Calculated properties

At the TASK on r²SCAN geometries level, Si3Ge (P-4m2) with a substitutional N concentration of 3.8×10²⁰/cm³ (1.04% of Si lattice sites) (ordered alloy, periodic array of neutral dopants, site beside 4 Si, at the undoped r2SCAN lattice, site symmetry m, no spin-orbit coupling) (remark: not checked against measurements; another form is close in energy, and other methods may prefer it) shows a projection of the CBM state onto N of 0.0 % and a CBM spin splitting (minority − majority) of 0.011 eV.